Simulation summary

formula  space group  system  functional  result
Ti3Pd3Ge2Si  -  (10-10) film, about 11 Å thick (on the ordered crystal's own axes)  DFT-HSE06  calculated band gap E_g 0.00 eV
ordered Mg0.25Cd0.25Zn0.5Se  #156  neutral magnesium-on-cadmium antisite, 32-atom cell  DFT-HSE06  mean outward relaxation of the nearest neighbours around the defect -0.066 Å; maximum host-atom displacement 0.084 Å